{"formula": "Sc₂MnTeO₈", "sg": "Cmmm, No. 65", "case": "V(O)⁰ (next to 1 Mn and 2 Sc), simulation box of 24 atoms", "xc": "HSE06 hybrid DFT", "computed widest gap near the Fermi level [eV]": 2.706, "computed gap between filled and empty levels [eV]": 2.706, "net spin moment of the cell [μB]": 8, "largest spin moment on one atom [μB]": 3.490}
{"formula": "Sc₃HfSn₂C₂", "sg": "P3m1, No. 156", "case": "V(Sc)⁰ (site 3 of 3), 32-atom simulation cell, with respect to the elemental phases", "xc": "optB88-vdW", "remark": "doubtful: it includes the strain energy of another functional's geometry", "formation energy [eV]": 4.74}
{"formula": "CoNi₄Cu₃ (112̄0) surface", "sg": "P3m1, No. 156", "case": "3.7 Å slab", "xc": "SevenNet-0 (machine-learned potential)", "surface energy [J/m²]": 1.91}
{"formula": "CaMg₅Ag₂ (010) surface", "sg": "Immm, No. 71", "case": "8.7 Å slab", "xc": "DFT (PBEsol)", "work function [eV]": 3.27}
{"formula": "Y₂Rh₃PdGa₄", "sg": "C222, No. 21", "xc": "r2SCAN meta-GGA", "density of states within about 0.4 eV of the Fermi level [states/eV per atom]": 0.538}
{"formula": "Ti₄Ni₂P₃ (010) surface", "sg": "Amm2, No. 38", "case": "16.1 Å slab", "xc": "MACE-MPA-0 (machine-learned potential)", "surface energy [J/m²]": 1.97}
{"formula": "WTe₂", "case": "S(Te) in a sheet, substitution level 1/24", "xc": "DFT (PBEsol)", "remark": "doubtful", "ionization energy [eV]": 4.80}
{"formula": "Nb₅Mn (101) surface", "sg": "P4/mmm, No. 123", "case": "9.1 Å slab", "xc": "HSE06 hybrid DFT", "remark": "doubtful: it includes the strain energy of another functional's geometry", "surface energy [J/m²]": 2.69}
{"formula": "TaPt₂", "sg": "I4/mmm, No. 139", "xc": "DFT (PBEsol)", "lowest optical phonon at the zone centre (negative if imaginary) [cm⁻¹]": 112.0}
{"formula": "Fe4PtPd2Ni3", "sg": "P4mm", "case": "Cr substituting for Fe (site 4 of 4), 12.5% Cr", "xc": "DFT (PBEsol)", "remark": "doubtful", "density of states within about 0.4 eV of the Fermi level [states/eV per atom]": 0.914, "spin polarisation near the Fermi level [%]": -38.81, "net spin moment of the cell [μB]": 20.47, "largest spin moment on one atom [μB]": 2.816}
{"formula": "Pt5Ni3Si8", "sg": "Pm", "case": "neutral Si vacancy (site 7 of 8), 32-atom cell, from the pure elements", "xc": "r²SCAN+SOC", "remark": "doubtful: it includes the strain energy of another functional's geometry", "formation energy [eV]": 1.16}
{"formula": "Pd₃Cu (0001) surface", "sg": "P6₃/mmc, No. 194", "case": "11.1 Å slab", "xc": "HSE06 hybrid DFT", "computed band gap [eV]": 0.00}
{"formula": "SnGeSSe (100) surface", "sg": "Pmmn, No. 59", "case": "6.0 Å slab", "xc": "PET-OMat-S (machine-learned potential)", "surface energy [J/m²]": 0.47}
{"formula": "RhTeCl", "sg": "C2/m", "case": "sheet, 3 layers", "xc": "rVV10", "hole mass (harmonic mean over directions) [m_e]": 2.258}
{"formula": "Fr₂NbBr₆ (111) surface", "sg": "Fm3̄m, No. 225", "case": "12.4 Å slab", "xc": "SCAN+rVV10", "remark": "doubtful: it includes the strain energy of another functional's geometry", "surface energy [J/m²]": 0.15}
{"formula": "In4P3As", "sg": "P3m1", "case": "(11-20) surface, 8.4 Å film", "xc": "SOGGA", "electron affinity [eV]": 3.87}
{"formula": "Cu₅Al (101̄0) surface", "sg": "P6̄2m, No. 189", "case": "15.3 Å slab", "xc": "rVV10", "density of states within about 0.2 eV of the Fermi level [states/eV per atom]": 0.346}
{"formula": "GdSeO₃Cl (010) surface", "sg": "Pnma, No. 62", "case": "7.0 Å slab", "xc": "BEEF-vdW", "remark": "doubtful: it includes the strain energy of another functional's geometry", "surface energy [J/m²]": 0.37}
{"formula": "Cd₃Zn₃S₂Te₄", "sg": "Pm, No. 6", "xc": "Stillinger-Weber (force field)", "bulk modulus [GPa]": 58}
{"formula": "Ba₅V₅O₁₄", "sg": "P3̄m1, No. 164", "case": "As(O) (2-fold site), substitution level 1/14", "xc": "TM", "density of states within about 0.4 eV of the Fermi level [states/eV per atom]": 0.258, "spin polarisation near the Fermi level [%]": 78.93, "net spin moment of the cell [μB]": 6, "largest spin moment on one atom [μB]": 1.930}
{"formula": "Mg₄Au₃Ga", "sg": "P4/mmm, No. 123", "case": "Au(Ga)⁰, 32-atom simulation cell, with respect to the elemental phases", "xc": "PET-OMat-S (machine-learned potential)", "formation energy [eV]": -0.82}
{"formula": "PdF4", "sg": "I41md", "case": "Ir substituting for Pd, 1 in 8", "xc": "SOGGA", "remark": "doubtful: it includes the strain energy of another functional's geometry", "substitution energy [eV]": -0.83}
{"formula": "Y₄AsSe₃", "sg": "Pm3̄m, No. 221", "case": "Yᵢ⁰, 32-atom simulation cell, with respect to the elemental phases", "xc": "HSE06 hybrid DFT", "remark": "doubtful: it includes the strain energy of another functional's geometry", "formation energy [eV]": 5.97}
{"formula": "WMoGe₄ (010) surface", "sg": "Cmmm, No. 65", "case": "16.4 Å slab", "xc": "r2SCAN meta-GGA", "computed band gap [eV]": 0.00}
{"formula": "RbBeCl3", "sg": "Cmc21", "xc": "MS2", "remark": "doubtful: it includes the strain energy of another functional's geometry", "formation energy [eV per atom]": -1.81}
{"formula": "PdGa₅", "sg": "I4/mcm, No. 140", "case": "Ga(Pd)⁰, simulation box of 24 atoms", "xc": "r2SCAN meta-GGA", "mean outward shift of the defect site's first shell of neighbours [Å]": 0.054, "largest shift of a host atom [Å]": 0.070}
{"formula": "Be2Zn2TeS3", "sg": "Cm", "xc": "DFT (PBEsol)", "electron effective mass [electron masses]": 0.22}
{"formula": "reidite (ZrSiO₄)", "sg": "I4₁/a, No. 88", "case": "Co(Si), substitution level 1/4", "xc": "evGW0@r²SCAN", "remark": "doubtful", "computed widest gap near the Fermi level [eV]": 2.806, "observed": "undoped ZrSiO4 (body-centred tetragonal, I41/amd): band gap = 6.5 eV (approximate experimental value)"}
{"formula": "Ti₂InGa", "sg": "P4/mmm, No. 123", "xc": "r2SCAN meta-GGA", "lattice constant a [Å]": 2.900, "lattice constant c [Å]": 8.172, "density [g/cm³]": 6.771, "mean distance to the nearest neighbour [Å]": 2.797, "shortest distance between two atoms [Å]": 2.762}
{"formula": "Ti₄IrCo", "sg": "P4/mmm, No. 123", "xc": "BLYP", "remark": "doubtful: it includes the strain energy of another functional's geometry", "formation energy [eV per atom]": -0.52}
{"formula": "Rb₄IrO₄", "sg": "C2/m, No. 12", "xc": "HSE06 hybrid DFT", "shortest distance between two atoms [Å]": 1.905}
{"formula": "PtCuAl4", "sg": "C2/m", "case": "(100) surface, 6.7 Å film", "xc": "DFT (PBEsol)", "work function [eV]": 4.33}